Simulation summary

| Formula | System | Method | Remark | ⁶⁷Zn quadrupole coupling constant (C_Q) [MHz] |
|---|---|---|---|---|
| amorphous Ga-Zn oxide (Ga:Zn = 1:1) | Zn atom (bonded to 4 O; 3.55 Å from the defect) at interstitial H (charge +1; as a hydroxyl; nearest metals Zn at 2.3 Å, Zn at 2.3 Å, Ga at 2.4 Å, Zn at 2.5 Å and Ga at 3.0 Å) | HSE06 on r²SCAN geometries | such values missed their lab check; a learned potential made the glass | 39.5 |